{"compound": "(1 1 0) A-site-ordered perovskite Mn4Cu3CaO12 surface", "system": "terminated by 2 O, with O beneath, from the bulk band edges", "method": "r²SCAN", "EA [eV]": 5.70}
{"compound": "(0 1 0) SnMn2S4 surface", "space_group": "Cmmm", "system": "SnS2-terminated, with Mn2S2 beneath, from the bulk band edges", "method": "r²SCAN", "EA [eV]": 4.87}
{"compound": "(0 1 1) Ni11Zn2O13 surface", "space_group": "Immm", "system": "terminated by half a layer of O, with Ni, O, Ni, O, Ni, O, Zn, O, Ni, O, Ni, O, Ni, O and Ni beneath, from the bulk band edges", "method": "r2SCAN+U", "EA [eV]": 2.36}
{"compound": "(2 0 -1) V4Ba3O13 surface", "space_group": "C2/c", "system": "O-terminated, with O and VO3 beneath, from the bulk band edges", "method": "r²SCAN", "EA [eV]": 4.40}
{"compound": "CaNi(CO3)2", "space_group": "R-3", "system": "(10-14) surface, ending in O over O and C, from the bulk band edges", "method": "r2SCAN+U", "EA [eV]": 2.66}
{"compound": "(0 1 0) ordered In0.5Ga1.5O3 surface", "space_group": "P-1", "system": "O-terminated, with InGaO3 beneath, from the bulk band edges", "method": "HSE", "EA [eV]": 3.95}
{"compound": "(0 0 1) InCuSiTe4 surface", "space_group": "I-4", "system": "terminated by half a layer of Te, with Si beneath, from the bulk band edges", "method": "HSE", "EA [eV]": 3.81}
{"compound": "(1 1 -1) SnCrO4 surface", "space_group": "P21/c", "system": "O-terminated, with O and Cr2Sn2O4 beneath, from the bulk band edges", "method": "r²SCAN", "EA [eV]": 5.90}